DFT results

m-ZrO₂, complex of substitutional strontium on the zirconium site and substitutional carbon on the oxygen site, charge -1, spin 1/2, on the O site with 3 Zr at a mean 2.09 Å, about C1 symmetry, nucleus: O with 3 Zr at 2.07 to 2.10 Å, 2.76 Å from the atom with the most spin by HSE06 → principal component of A(¹⁷O) with the smallest absolute value -9.81 MHz, intermediate-magnitude principal value of the ¹⁷O hyperfine tensor -9.91 MHz, largest-magnitude principal value of the ¹⁷O hyperfine tensor -23.4 MHz, core spin-polarisation contribution to A_iso(¹⁷O) 3.47 MHz
monoclinic Ga₂O₃, complex of an oxygen-site vacancy and substitutional beryllium on the gallium site, charge 0, spin 1/2, on the Ga site with 4 O at a mean 1.84 Å and the O site with 3 Ga at a mean 1.91 Å, about Cs symmetry, nucleus: O with 4 Ga at 1.87 to 2.11 Å, 2.01 Å from the atom with the most spin, mean of 2 alike by HSE06 (remark: this charge is never the stable one) → principal component of A(¹⁷O) with the smallest absolute value -46.2 MHz, intermediate-magnitude principal value of the ¹⁷O hyperfine tensor -46.4 MHz, largest-magnitude principal value of the ¹⁷O hyperfine tensor -60.5 MHz, core spin-polarisation contribution to A_iso(¹⁷O) 2.92 MHz
alpha-Al₂O₃ (space group R-3c), substitutional sodium on the aluminum site, charge 0, spin 1, about C1 symmetry, nucleus: O with 3 Al at 1.87 to 1.96 Å and 1 Na at 2.11 Å, with the most spin, mean of 2 alike by HSE06 → principal component of A(¹⁷O) with the smallest absolute value 26.1 MHz, intermediate-magnitude principal value of the ¹⁷O hyperfine tensor 26.2 MHz, largest-magnitude principal value of the ¹⁷O hyperfine tensor -128 MHz, core spin-polarisation contribution to A_iso(¹⁷O) 42.9 MHz
cubic Y2O3 (space group Ia-3), Al on Y's site next to a vacancy of O, charge -1, spin 1/2, on the Y site with 6 O at a mean 2.28 Å, about C1 symmetry, nucleus: O with 4 Y at 2.25 to 2.31 Å, 4.16 Å from the atom with the most spin by HSE06 → principal component of A(¹⁷O) with the smallest absolute value -5.56 MHz, intermediate-magnitude principal value of the ¹⁷O hyperfine tensor -5.61 MHz, largest-magnitude principal value of the ¹⁷O hyperfine tensor -10.1 MHz, core spin-polarisation contribution to A_iso(¹⁷O) 1.03 MHz
MgO (space group Fm-3m), Sc on Mg's site next to a vacancy of Mg, charge 0, spin 1/2, about Cs symmetry, nucleus: O with 5 Mg at 2.14 to 2.22 Å, with the most spin by HSE06 (remark: HSE06, which gave the structure, may spread the hole too far) → principal component of A(¹⁷O) with the smallest absolute value 68.5 MHz, intermediate-magnitude principal value of the ¹⁷O hyperfine tensor 68.5 MHz, largest-magnitude principal value of the ¹⁷O hyperfine tensor -278 MHz, core spin-polarisation contribution to A_iso(¹⁷O) 96.9 MHz
hexagonal GeO₂, complex of an oxygen-site vacancy and substitutional fluorine on the oxygen site, charge 0, spin 1/2, about C1 symmetry, nucleus: O with 2 Ge at 1.73 to 1.79 Å, 1.79 Å from the atom with the most spin by HSE06 (remark: this charge is never the stable one) → principal component of A(¹⁷O) with the smallest absolute value -51.3 MHz, intermediate-magnitude principal value of the ¹⁷O hyperfine tensor -51.6 MHz, largest-magnitude principal value of the ¹⁷O hyperfine tensor -77.6 MHz, core spin-polarisation contribution to A_iso(¹⁷O) 5.96 MHz
ordered Hf₀.₅Zr₀.₅O₂ (space group Pc), complex of an interstitial hydrogen atom and substitutional titanium on the hafnium site, polar orthorhombic phase, Hf and Zr in alternate (001) planes, charge 0, spin 1/2, about C1 symmetry, nucleus: O with 1 Hf at 2.03 Å, 1 Zr at 2.12 Å, 1 H at 2.14 Å and 1 Ti at 2.15 Å, 2.15 Å from the atom with the most spin by HSE06 → principal component of A(¹⁷O) with the smallest absolute value -0.28 MHz, intermediate-magnitude principal value of the ¹⁷O hyperfine tensor 3.51 MHz, largest-magnitude principal value of the ¹⁷O hyperfine tensor 4.25 MHz, core spin-polarisation contribution to A_iso(¹⁷O) 0.03 MHz
monoclinic HfO₂ (space group P2₁/c), complex of an interstitial nitrogen atom and substitutional tin on the hafnium site, charge +2, spin 1/2, about C1 symmetry, nucleus: O with 1 N at 1.34 Å and 2 Hf at 2.19 to 2.26 Å, 1.34 Å from the atom with the most spin by HSE06 → principal component of A(¹⁷O) with the smallest absolute value 9.10 MHz, intermediate-magnitude principal value of the ¹⁷O hyperfine tensor 11.4 MHz, largest-magnitude principal value of the ¹⁷O hyperfine tensor -75.2 MHz, core spin-polarisation contribution to A_iso(¹⁷O) 21.4 MHz
hexagonal La₂O₃ (space group P-3m1), substitutional manganese on the lanthanum site, charge +2, spin 1, about C3v symmetry, nucleus: O with 1 Mn at 1.68 Å and 3 La at 2.72 to 2.85 Å, 1.68 Å from the atom with the most spin, mean of 3 alike by HSE06 → principal component of A(¹⁷O) with the smallest absolute value -0.29 MHz, intermediate-magnitude principal value of the ¹⁷O hyperfine tensor 12.7 MHz, largest-magnitude principal value of the ¹⁷O hyperfine tensor -23.7 MHz, core spin-polarisation contribution to A_iso(¹⁷O) 1.95 MHz
quartz (SiO₂) (space group P3₂21), complex of substitutional tin on the silicon site and substitutional germanium on the silicon site, charge -1, spin 1/2, about C1 symmetry, nucleus: O with 1 Si at 1.61 Å and 1 Ge at 1.75 Å, 3.33 Å from the atom with the most spin by HSE06 (remark: a lower, rearranged state exists) → principal component of A(¹⁷O) with the smallest absolute value -33.1 MHz, intermediate-magnitude principal value of the ¹⁷O hyperfine tensor -33.5 MHz, largest-magnitude principal value of the ¹⁷O hyperfine tensor -39.0 MHz, core spin-polarisation contribution to A_iso(¹⁷O) 0.42 MHz
rutile TiO₂, substitutional yttrium on the titanium site, charge 0, spin 1/2, about C1 symmetry, nucleus: O with 2 Ti at 1.89 to 1.90 Å and 1 Y at 2.18 Å, 2.67 Å from the atom with the most spin by HSE06 → principal component of A(¹⁷O) with the smallest absolute value -0.03 MHz, intermediate-magnitude principal value of the ¹⁷O hyperfine tensor 0.05 MHz, largest-magnitude principal value of the ¹⁷O hyperfine tensor -12.8 MHz, core spin-polarisation contribution to A_iso(¹⁷O) 3.43 MHz
rutile SnO₂, complex of substitutional zinc on the tin site and substitutional nitrogen on the oxygen site, charge -2, spin 1/2, about C2v symmetry, nucleus: O with 3 Sn at 2.06 to 2.09 Å, 2.96 Å from the atom with the most spin, mean of 4 alike by HSE06 → principal component of A(¹⁷O) with the smallest absolute value -0.79 MHz, intermediate-magnitude principal value of the ¹⁷O hyperfine tensor -1.05 MHz, largest-magnitude principal value of the ¹⁷O hyperfine tensor -7.28 MHz, core spin-polarisation contribution to A_iso(¹⁷O) 1.33 MHz
bixbyite In₂O₃, substitutional cadmium on the indium site, charge 0, spin 1/2, on the In site with 6 O at a mean 2.19 Å, about C2 symmetry, nucleus: O with 1 Cd at 2.14 Å and 3 In at 2.19 to 2.24 Å, with the most spin, mean of 2 alike by HSE06 → principal component of A(¹⁷O) with the smallest absolute value 11.4 MHz, intermediate-magnitude principal value of the ¹⁷O hyperfine tensor 11.8 MHz, largest-magnitude principal value of the ¹⁷O hyperfine tensor -112 MHz, core spin-polarisation contribution to A_iso(¹⁷O) 36.4 MHz